4H-silicon carbide, (Be_Si–Mg_Si) defect complex, 4H polytype, charge -1, spin 1/2, on the hexagonal site of Si and the hexagonal site of Si, about C1 symmetry, nucleus: C with 3 Si at 1.86 to 1.91 Å, 5.5 Å from the atom with the most spin by DD-PBE0 on HSE06 geometries (remark: may be spin-contaminated) -> isotropic ¹³C hyperfine coupling a -23.5 MHz, axial ¹³C hyperfine coupling b (A∥ = a + 2b) -14.4 MHz, net spin on the atom (in its Voronoi cell) -0.154 electrons
cubic carbon (C) (space group Fd-3m), (Be_C–Sn_C) defect complex, charge -1, spin 1/2, about C3v symmetry, nucleus: C with 3 C at 1.52 Å, 1 Be at 1.62 Å and 1 Sn at 2.46 Å, 1.62 Å from the atom with the most spin, mean of 3 alike by r2SCAN on HSE06 geometries (remark: in a test radical the isotropic part was over 25% off the all-electron value) -> isotropic ¹³C hyperfine coupling a 6.46 MHz, axial ¹³C hyperfine coupling b (A∥ = a + 2b) 7.16 MHz